When one impact of a neutral 25 eV Xe atom on Si(100)-(2×1), with one Cl on each dimer atom (incident along the normal, aimed at a point 0.1 Å from the highest Si atom, on a line that passes 0.75 Å from Cl 1.9 Å above the top and 0.10 Å from Si at the top, slab at 0 K, depths below the host's highest atom, negative above it) is calculated with r2SCAN molecular dynamics (remark: one trajectory, not a mean), the projectile kinetic energy at 1.3 fs is 25.02 eV, the projectile kinetic energy at 11.6 fs is 24.96 eV, the projectile kinetic energy at 22.3 fs is 24.33 eV, the projectile kinetic energy at 33.4 fs is 20.89 eV, the projectile kinetic energy at 43.4 fs is 14.40 eV and the projectile kinetic energy at 46.2 fs is 12.74 eV. When the splitting of the Sn–N bond of SnF3-NHSn(OH)3 (a molecular model of the oxidised surface of tin nitride) on reaction with HF in water (3 added explicit waters, c(etchant) = 1 mol/L, via initial addition of the new group to the metal) is calculated with ωB97M-V/C-PCM//B3LYP-D4 (remark: this method missed its lab check; includes the metal's uptake of water; the metal may hold too few waters; forms with a further bridge, which can be much lower, were left out), the G_rel of the reactant complex (RC) at 25 °C, with the infinitely separated reactants set to zero is -161.6 kJ/mol, the Gibbs activation energy ΔG‡ of TS1 measured from the separate reactants (2 H transfers with formation of the Sn-F bond, 25 °C) is -89.2 kJ/mol, the Gibbs energy with respect to the infinitely separated reactants of the intermediate with the bond intact and a new group other than water coordinated to the metal at 25 °C is -202.4 kJ/mol and the ΔG of the product complex vs. separated reactants (25 °C) is -212.0 kJ/mol. We ran TASK on P vacancy near the pseudomorphic In0.5Ga0.5As/InP(001) interface (5.2-Å depth into InP relative to interface 1, bonded to 4 In atoms) (remark: one site in one model; a metastable level in HSE06; the same calculation in HSE06 missed its lab check) and found that its (+1/0) charge transition level above the VBM of In0.5Ga0.5As is 0.54 eV and its (0/-1) charge transition level above the VBM of In0.5Ga0.5As is 0.36 eV. We ran r2SCAN+rVV10//rev-vdW-DF2 on Si2Cl6 adsorbed on Ni/Si-terminated NiSi(111) precovered with 1.9 acac per nm² (1.54 nm² cell, acac: acetylacetonate) (remark: the same calculation in rev-vdW-DF2 missed its lab check on clean surfaces) and found that its adsorption energy E_ads (negative = bound) is -0.67 eV. We ran DFT-LDA on a bilayer of WSiGeN4 (N-Si-N-W-N-Ge-N from the bottom) in AbBcBbA CaAbAaC stacking (sites labeled bottom to top, uppercase for anions and lowercase for cations) (remark: not checked against measurements) and found that its vacuum-aligned VBM (upper-side vacuum) is -5.676 eV and its CBM energy referenced to the top-surface vacuum level is -4.688 eV. We ran PBEsol on HSE06 geometries on a Zn substitutional on Si (ZnSi) in 3C-SiC (F-43m) (3C polytype, charge +1, spin 3/2, about Td symmetry, nucleus: C with 3 Si at 1.87 Å and 1 Zn at 2.07 Å, with the most spin, mean of 4 alike) and found that its ¹³C isotropic hyperfine parameter a_iso is 7.50 MHz, its ¹³C anisotropic hyperfine parameter b (A∥ = a + 2b) is 8.36 MHz and its net spin within the atom's Voronoi cell is 0.328 electrons. When zinc–oxygen bond breaking in Zn(OH)(H2O)2–OZn(OH)(H2O)2 on reaction with HCl in water (cluster model of an oxide of indium, gallium, zinc or tin, for example IGZO or ITO) (pathway with the new ligand coordinating to the metal first, 3 additional explicit waters, preformed etchant complex at 1 mol/L) is calculated with ωB97M-V/SMD//B3LYP-D4 (remark: this method missed its lab check; includes the metal's uptake of water; the metal may hold too few waters; forms with a further bridge, which can be much lower, were left out), the Gibbs energy of the Zn–O cleavage transition state (TS2) at 25 °C measured from the reactants at infinite separation is -52.6 kJ/mol. We ran optB88-vdW on rev-vdW-DF2 geometries on an ordered monolayer of the sulfonic acid C6H6O3S (R-SO3H → RSO3* + H*, R = phenyl, H* on a surface anion) on bare tetragonal SrTiO3(001), TiO2-ended (remark: not checked against measurements; a small difference, which magnifies errors) and found that its ΔE per added molecule (2.20 → 3.30 molecules/nm², ΔE < 0 favorable) is -3.2 eV and its ΔE per added molecule (3.30 → 4.95 molecules/nm², ΔE < 0 favorable) is -1.0 eV.